DFT results

With r²SCAN on HSE06 geometries, we obtain for O replacing N neighboring a B monovacancy in h-BN in P6$_3$/mmc, no. 194 (at the measured lattice, charge 0, spin 1, about C2v symmetry, nucleus: B with 3 N at 1.44 to 1.45 Å, 3.7 Å from the atom with the most spin, mean of 2 alike, the higher in isotropic coupling's size of 2 such) (remark: in a test radical the isotropic part was over 25% off the all-electron value) an isotropic hyperfine parameter a for ¹¹B of 4.99 MHz and an axial part b of the boron-11 hyperfine tensor (where A∥ = a + 2b) of 0.81 MHz.